DFT results

| Compound | Space group | Method | Result | expt. |
|---|---|---|---|---|
| AgRhS2 | P3m1 | r2SCAN+rVV10 | calculated density 6.39 g/cm^3; decomposition energy (negative if stable) 48 meV atom⁻¹; cohesive energy of the solid 4.19 eV per atom | - |
| Al4Mo5ReN12 | Amm2 | r2SCAN | calculated density 7.35 g/cm^3; decomposition energy (negative if stable) 36 meV atom⁻¹; cohesive energy of the solid 5.77 eV per atom; density of states at the Fermi energy 0.20 per eV per atom | - |
| PaCo2Si2 | I4/mmm | r2SCAN | calculated density 9.16 g/cm^3; decomposition energy (negative if stable) -96 meV atom⁻¹; cohesive energy of the solid 5.72 eV per atom; density of states at the Fermi energy 0.46 per eV per atom | - |
| ordered CdSe0.75S0.25 | I-42m | r2SCAN | calculated density 5.34 g/cm^3; decomposition energy (negative if stable) 4 meV atom⁻¹; cohesive energy of the solid 2.62 eV per atom | - |
| bismuth monoselenide | P-3m1 | r2SCAN+D4 | calculated density 7.94 g/cm^3; decomposition energy (negative if stable) 63 meV atom⁻¹; density of states at the Fermi energy 0.31 per eV per atom | BiSe (nevskite, P-3m1): density = 8.31 g/cm³ (from X-ray cell) |
| Lu2Pt2O7 | Fd-3m | r2SCAN | calculated density 11.05 g/cm^3; decomposition energy (negative if stable) -129 meV atom⁻¹; cohesive energy of the solid 5.85 eV per atom | - |
| ordered InSb0.25As0.25P0.5 | C2 | r2SCAN+rVV10 | calculated density 5.29 g/cm^3; decomposition energy (negative if stable) 17 meV atom⁻¹; cohesive energy of the solid 3.24 eV per atom | - |
| SbTe2 | C2/m | r2SCAN+D4 | calculated density 6.22 g/cm^3; density of states at the Fermi energy 0.321 per eV per atom | - |
| BaEr2Se4 | Pnma | r2SCAN+rVV10 | calculated density 6.68 g/cm^3; decomposition energy (negative if stable) -71 meV atom⁻¹ | density = 6.48 g/cm³ (CaFe2O4 type, pycnometric) |
| LiBa3LaTeO8 | Cmcm | r2SCAN+rVV10 | calculated density 6.29 g/cm^3; decomposition energy (negative if stable) 25 meV atom⁻¹; cohesive energy of the solid 5.40 eV per atom | - |
| ScMgNb2Al3 | P-6m2 | r2SCAN | calculated density 4.46 g/cm^3; decomposition energy (negative if stable) 86 meV atom⁻¹; cohesive energy of the solid 4.49 eV per atom; density of states at the Fermi energy 0.49 per eV per atom | - |
| LiLa3SnTe3 | Cc | r2SCAN+rVV10 | calculated density 6.47 g/cm^3; decomposition energy (negative if stable) 108 meV atom⁻¹; cohesive energy of the solid 4.60 eV per atom | - |
| In9RhTe8 | R-3 | r2SCAN+rVV10 | calculated density 6.99 g/cm^3; decomposition energy (negative if stable) 97 meV atom⁻¹; cohesive energy of the solid 3.11 eV per atom; density of states at the Fermi energy 0.26 per eV per atom | - |
| Pb2Cu2S2F3 | P4/nmm | r2SCAN | calculated density 7.01 g/cm^3; decomposition energy (negative if stable) 73 meV atom⁻¹; cohesive energy of the solid 3.81 eV per atom; density of states at the Fermi energy 0.46 per eV per atom | - |
| LiZn2AlS4 | Pmn21 | r2SCAN | calculated density 3.09 g/cm^3; decomposition energy (negative if stable) 5 meV atom⁻¹; cohesive energy of the solid 3.71 eV per atom | - |
| WMo2O6 | P42/mnm | r2SCAN+U | calculated density 7.33 g/cm^3; decomposition energy (negative if stable) -13 meV atom⁻¹ | - |
| CaNiZn2 | Cmcm | r2SCAN | calculated density 5.31 g/cm^3; decomposition energy (negative if stable) 23 meV atom⁻¹; cohesive energy of the solid 2.69 eV per atom; density of states at the Fermi energy 0.54 per eV per atom | - |
| Li3InN2 | Ia-3 | r2SCAN | calculated density 4.23 g/cm^3; decomposition energy (negative if stable) -63 meV atom⁻¹; cohesive energy of the solid 3.23 eV per atom | - |
| Ca5In2Te6 | R-3m | r2SCAN | calculated density 4.58 g/cm^3; decomposition energy (negative if stable) 38 meV atom⁻¹; cohesive energy of the solid 3.73 eV per atom | - |
| KMo2(PO4)3 | Pbcn | r2SCAN+U | calculated density 3.58 g/cm^3; decomposition energy (negative if stable) 59 meV atom⁻¹ | - |
| W4As | P4/nmm | r2SCAN | calculated density 15.91 g/cm^3; decomposition energy (negative if stable) 94 meV atom⁻¹; cohesive energy of the solid 6.89 eV per atom; density of states at the Fermi energy 0.45 per eV per atom | - |
| LiZnAsS4 | I-4 | r2SCAN+rVV10 | calculated density 3.00 g/cm^3; decomposition energy (negative if stable) 51 meV atom⁻¹; cohesive energy of the solid 3.30 eV per atom | - |
| CuVO3 | R3c | r2SCAN+U | calculated density 5.51 g/cm^3; decomposition energy (negative if stable) 74 meV atom⁻¹; density of states at the Fermi energy 0.15 per eV per atom | - |
| Na4CaMgPd4 | Cmmm | r2SCAN | calculated density 4.47 g/cm^3; decomposition energy (negative if stable) 119 meV atom⁻¹; cohesive energy of the solid 2.73 eV per atom; density of states at the Fermi energy 0.27 per eV per atom | - |
| Sc3Re2Si3 | Cmcm | r2SCAN | calculated density 7.18 g/cm^3; decomposition energy (negative if stable) 76 meV atom⁻¹; cohesive energy of the solid 5.81 eV per atom; density of states at the Fermi energy 0.50 per eV per atom | - |
| InBrF2 | I41/amd | r2SCAN+rVV10 | calculated density 3.89 g/cm^3; decomposition energy (negative if stable) 47 meV atom⁻¹; cohesive energy of the solid 3.63 eV per atom | - |
| AlV2O6F·2H2O | C2/m | r2SCAN+rVV10 | calculated density 2.98 g/cm^3; decomposition energy (negative if stable) 6 meV atom⁻¹; cohesive energy of the solid 5.10 eV per atom | - |
| W4Ga2C3 | P63/mmc | r2SCAN | calculated density 13.56 g/cm^3; decomposition energy (negative if stable) 186 meV atom⁻¹; cohesive energy of the solid 6.67 eV per atom; density of states at the Fermi energy 0.53 per eV per atom | - |
| epsilon-titanium monoxide | - | PBEsol | calculated density 5.27 g/cm^3; decomposition energy (negative if stable) -73 meV atom⁻¹; density of states at the Fermi energy 0.11 per eV per atom | TiO (rock salt, Fm-3m): density = 4888 kg/m³, or 4.888 g/cm³ |
| Nb10S16F3 | R3m | r2SCAN+rVV10 | calculated density 4.51 g/cm^3; cohesive energy of the solid 5.66 eV per atom; density of states at the Fermi energy 0.199 per eV per atom | - |
| WRe3ON7H4 | Pmc21 | r2SCAN+rVV10 | calculated density 9.86 g/cm^3; decomposition energy (negative if stable) -2 meV atom⁻¹; cohesive energy of the solid 5.35 eV per atom | - |
| Mg5InSb4 | P2/m | r2SCAN | calculated density 4.45 g/cm^3; decomposition energy (negative if stable) 72 meV atom⁻¹; cohesive energy of the solid 2.50 eV per atom; density of states at the Fermi energy 0.17 per eV per atom | - |